Simulation summary

| crystal | system | theory | remark | Fermi level relative to the conduction band minimum [eV] |
|---|---|---|---|---|
| cubic In2O3 (space group Ia-3) in which H replaces 2.08% of the O atoms (9.5×10²⁰ cm⁻³) | periodic array of neutral dopants, at the undoped r2SCAN lattice, no spin-orbit coupling | r²SCAN | not checked against measurements | 1.013 |